DFT results

According to LDA, GeSn5N8 [I-4] has a volume per atom of 13.7 A^3/atom.
At the PBE+D3(BJ) level, SnSTe [P3m1, #156] shows an electronic density of states near the Fermi level (within about 0.4 eV) of 0.388 states/eV per atom.
According to PET-OMat-S (machine-learned potential), NiFe [R-3m] has a formation enthalpy of -0.01 eV per atom.
According to SevenNet-l3i5 (machine-learned potential), Pd₂ThSi₂ [I4/mmm, #139] ((001)-plane biaxial strain: +2.4%) has a strain energy of 9.279 meV per atom and a ⟨σ∥⟩ (tension positive) of 3.260 GPa.